First-principles data

crystal, case, functional, remark, result
CH3CHCH2_ads → CH2CHCH2_ads + H_ads on aluminum-terminated theta-phase CuAl2(001), -, rev-vdW-DF2, this method missed its lab check, transition-state energy relative to the adsorbed reactant 1.29 eV; TS energy vs. gas-phase reactant 0.20 eV
reaction Ru(tmm)(CO)3* → Ru(CH2C(CH)CH2)(CO)3* + H* on Ru/Si-terminated CsCl-type RuSi(110) precovered with 2.4 tmm per nm², "1.7 nm² cell, tmm: trimethylenemethane", rev-vdW-DF2, this method missed its lab check on clean surfaces' barriers, "transition-state energy relative to the adsorbed reactant 1.22 eV; TS energy vs. gas-phase reactant 0.65 eV; transition-state energy relative to that on the clean surface, both referenced to the gas phase 0.22 eV"